According to DFT (PBEsol), PdNi3Ge4 (Pm, No. 6) (under uniaxial strain of +3% in the [010] direction) has an electronic density of states near the Fermi level (within about 0.2 eV) of 0.335 states/eV per atom.
According to DFT-LDA, InBC (P-6m2, No. 187) (remark: doubtful) has an electronic density of states near the Fermi level (within about 0.2 eV) of 0.274 states/eV per atom.
According to DFT (PBEsol), Ag3Sb3Bi2 (Pm, No. 6) (under 1.5 GPa) has an electronic density of states near the Fermi level (within about 0.2 eV) of 0.408 states/eV per atom.
At the optB88-vdW level, AlB2-type NbB2 (ε_biax = +2.4% in the (0001) plane) shows an electronic density of states near the Fermi level (within about 0.2 eV) of 0.348 states/eV per atom, a ⟨vF⟩ of 7.869 10⁵ m/s, an energy difference ΔE with respect to the unstrained lattice of 16.82 meV per atom and a half-trace of the in-plane stress tensor (compression negative) of 11.74 GPa.